(101) GdPd2Si2 surface (I4/mmm) by DFT (r2SCAN) => surface energy 1.63 J/m²
(30-31) ThAl3 surface (P63/mmc) by DFT (r2SCAN) => surface energy 1.30 J/m²
V2RuOs (Fm-3m), (221) surface by DFT (r2SCAN) => surface energy 2.92 J/m²
TiS (P-6m2), (10-11) surface by DFT (LDA) => surface energy 1.89 J/m²
(20-21) Hf2Fe3Si surface (P63/mmc) by DFT (r2SCAN) => surface energy 2.58 J/m²
(10-10) V4Al2CN surface (P-3m1) by DFT (r2SCAN) => surface energy 2.10 J/m²
(11-20) La8ZrTi7Sb8O48 surface (P312) by DFT (r2SCAN) => surface energy 1.54 J/m²
(100) ZrGa3 surface (I4/mmm) by DFT (r2SCAN) => surface energy 1.44 J/m²
(211) Nb5GaSb2 surface (I4/mcm) by DFT (r2SCAN) => surface energy 1.78 J/m²
(211) NaAlTe2 surface (I-42d) by DFT (r2SCAN) => surface energy 0.36 J/m²
(001) Ru4AlGe3 surface (P4/mmm) by DFT (r2SCAN) => surface energy 1.55 J/m²
Ti8CN7 (Fm-3m), (100) surface by DFT (r2SCAN) => surface energy 1.50 J/m²
Nd3Te2 (Pnma), (100) surface by DFT (r2SCAN) => surface energy 0.72 J/m²
(310) Ho2MgGe2 surface (P4/mbm) by DFT (r2SCAN) => surface energy 1.32 J/m²
(111) Ti3Cd3O surface (Fd-3m) by DFT (r2SCAN) => surface energy 0.82 J/m²
(110) NaSrMnH6 surface (F-43m) by DFT (r2SCAN) => surface energy 0.51 J/m²